| compound | symmetry | theory | remark | result |
|---|---|---|---|---|
| orthorhombic Ba$_2$HoInSe$_5$ | Cmc2$_1$, no. 36 | DFT-HSE06 | 4f levels left out | calculated E$_g$^dir 2.05 eV |
| tetragonal La$_7$Pt$_{16}$ | I$\bar{4}$2m, no. 121 | DFT-r2SCAN | - | Drude plasma frequency 2.41 eV; Fermi-surface rms average of v$_F$ 2.70 ×10⁵ m/s; product of resistivity and mean free path 25.8 ×10⁻¹⁶ Ω m²; lowest free-carrier plasma energy 1.99 eV; max. plasma freq. 2.59 eV; ρλ along the most favorable axis 22.6 ×10⁻¹⁶ Ω m² |
| RbZn2(BO3)Cl2 | R32 | DFT-r2SCAN | - | occupation n_4p per Rb atom 6.0; normalized first moment of the occupied Rb 4p projected density of states about the VBM -8.80 eV; occupation n_3d per Zn atom 10; normalized first moment of the occupied Zn 3d projected density of states about the VBM -4.13 eV; occupation n_2p per B atom 1.0; normalized first moment of the occupied B 2p projected density of states about the VBM -4.40 eV |
| monoclinic C$_{17}$H$_{17}$N$_3$O$_2$S | P2$_1$, no. 4 | r2SCAN+rVV10 shifted to the HSE06 gap | - | direct absorption edge (α = 1 μm⁻¹) 4.51 eV; calculated absorption onset relative to the band gap 0.01 eV; direct absorption edge (α = 10 μm⁻¹) 4.53 eV; absorption coefficient at 589 nm from direct transitions 0.00 per μm; maximum theoretical PV efficiency for a 0.5-micrometer-thick absorber (direct absorption only) 0.0 % |